isolated Na⁰–Se⁰ atom pair, lowest-energy state found, with respect to the isolated atoms by scalar-relativistic MP2 (remark: not checked against measurements) => interaction energy ΔE_int at 0.2 Å 7181.3 eV, interaction energy ΔE_int at 0.25 Å 4546.1 eV, interaction energy ΔE_int at 0.3 Å 2980.1 eV, interaction energy ΔE_int at 0.35 Å 2022.5 eV, interaction energy ΔE_int at 0.4 Å 1417.1 eV, interaction energy ΔE_int at 0.45 Å 1024.8 eV
isolated La⁰–Au⁰ atom pair, lowest-energy state found, with respect to the isolated atoms by scalar-relativistic MP2 (remark: not checked against measurements) => interaction energy ΔE_int at 0.45 Å 6499.3 eV, interaction energy ΔE_int at 0.5 Å 4703.9 eV, interaction energy ΔE_int at 0.6 Å 2605.4 eV, interaction energy ΔE_int at 0.7 Å 1496.3 eV, interaction energy ΔE_int at 0.8 Å 904.3 eV, interaction energy ΔE_int at 0.9 Å 558.3 eV
isolated O⁰–In⁰ atom pair, lowest-energy state found, with respect to the isolated atoms by scalar-relativistic LDA (remark: not checked against measurements) => interaction energy ΔE_int at 1.8 Å -4.870 eV
an isolated pair of neutral B and Si atoms, lowest electronic state found, relative to the separate atoms by scalar-relativistic LDA (remark: not checked against measurements) => interaction energy ΔE_int at 0.07 Å 9130.9 eV, interaction energy ΔE_int at 0.1 Å 5432.2 eV, interaction energy ΔE_int at 0.125 Å 3817.4 eV, interaction energy ΔE_int at 0.15 Å 2818.7 eV, interaction energy ΔE_int at 0.2 Å 1712.0 eV, interaction energy ΔE_int at 0.25 Å 1141.0 eV
isolated He⁰–Se⁰ atom pair, lowest-energy state found, with respect to the isolated atoms by scalar-relativistic ωB97M-V (remark: not checked against measurements) => interaction energy ΔE_int at 0.07 Å 8233.2 eV, interaction energy ΔE_int at 0.1 Å 4823.4 eV, interaction energy ΔE_int at 0.125 Å 3360.9 eV, interaction energy ΔE_int at 0.15 Å 2443.3 eV, interaction energy ΔE_int at 0.2 Å 1395.1 eV, interaction energy ΔE_int at 0.25 Å 861.5 eV
isolated Pd⁰–Re⁰ atom pair, lowest-energy state found, with respect to the isolated atoms by scalar-relativistic ωB97M-V (remark: not checked against measurements) => interaction energy ΔE_int at 0.9 Å 403.7 eV, interaction energy ΔE_int at 1 Å 243.8 eV
isolated Si⁰–Cs⁰ atom pair, lowest-energy state found, with respect to the isolated atoms by scalar-relativistic MP2 (remark: not checked against measurements) => interaction energy ΔE_int at 2.2 Å 1.652 eV, interaction energy ΔE_int at 2.4 Å 0.536 eV, interaction energy ΔE_int at 2.6 Å -0.590 eV, interaction energy ΔE_int at 2.8 Å -1.236 eV
isolated Sn⁰–Pb⁰ atom pair, lowest-energy state found, with respect to the isolated atoms by scalar-relativistic Hartree-Fock (remark: not checked against measurements) => interaction energy ΔE_int at 0.9 Å 569.4 eV, interaction energy ΔE_int at 1 Å 365.1 eV, interaction energy ΔE_int at 1.1 Å 233.6 eV
isolated P⁰–Ar⁰ atom pair, lowest-energy state found, with respect to the isolated atoms by scalar-relativistic PBE0 (remark: not checked against measurements) => interaction energy ΔE_int at 2.8 Å 0.327 eV, interaction energy ΔE_int at 3 Å 0.169 eV, interaction energy ΔE_int at 3.25 Å 0.070 eV, interaction energy ΔE_int at 3.5 Å 0.025 eV
isolated system of two neutral neon atoms, lowest-energy state found, with respect to the isolated atoms by scalar-relativistic MP2 (remark: the same calculation in r2SCAN missed its lab check on noble gases' repulsion below 80 eV) => interaction energy ΔE_int at 0.35 Å 734.0 eV, interaction energy ΔE_int at 0.4 Å 515.6 eV, interaction energy ΔE_int at 0.45 Å 369.4 eV, interaction energy ΔE_int at 0.5 Å 270.0 eV, interaction energy ΔE_int at 0.6 Å 153.7 eV, interaction energy ΔE_int at 0.7 Å 96.09 eV
isolated system of two neutral antimony atoms, lowest-energy state found, with respect to the isolated atoms by scalar-relativistic ωB97M-V (remark: not checked against measurements) => interaction energy ΔE_int at 1.4 Å 54.14 eV, interaction energy ΔE_int at 1.5 Å 35.61 eV, interaction energy ΔE_int at 1.6 Å 22.99 eV, interaction energy ΔE_int at 1.8 Å 8.221 eV, interaction energy ΔE_int at 2 Å 1.263 eV, interaction energy ΔE_int at 2.2 Å -1.661 eV
isolated Cd⁰–Ta⁰ atom pair, lowest-energy state found, with respect to the isolated atoms by scalar-relativistic MP2 (remark: not checked against measurements) => interaction energy ΔE_int at 0.45 Å 5413.5 eV, interaction energy ΔE_int at 0.9 Å 413.3 eV, interaction energy ΔE_int at 1 Å 255.6 eV
isolated Se⁰–Cs⁰ atom pair, lowest-energy state found, with respect to the isolated atoms by scalar-relativistic PBE0 (remark: not checked against measurements) => interaction energy ΔE_int at 2.2 Å 0.388 eV, interaction energy ΔE_int at 2.4 Å -1.295 eV, interaction energy ΔE_int at 2.6 Å -2.106 eV
isolated Mg⁰–Co⁰ atom pair, lowest-energy state found, with respect to the isolated atoms by scalar-relativistic CCSD(T) (remark: not checked against measurements; less sure, as one determinant describes the pair poorly) => interaction energy ΔE_int at 1.1 Å 33.47 eV, interaction energy ΔE_int at 1.5 Å 7.015 eV
isolated Se⁰–Te⁰ atom pair, lowest-energy state found, with respect to the isolated atoms by scalar-relativistic LDA (remark: not checked against measurements) => interaction energy ΔE_int at 2.2 Å -4.251 eV
isolated Ne⁰–Au⁰ atom pair, lowest-energy state found, with respect to the isolated atoms by scalar-relativistic LDA (remark: not checked against measurements) => interaction energy ΔE_int at 0.25 Å 7569.8 eV, interaction energy ΔE_int at 0.3 Å 4847.2 eV, interaction energy ΔE_int at 0.35 Å 3253.2 eV, interaction energy ΔE_int at 0.4 Å 2272.5 eV, interaction energy ΔE_int at 0.45 Å 1629.7 eV, interaction energy ΔE_int at 0.5 Å 1187.3 eV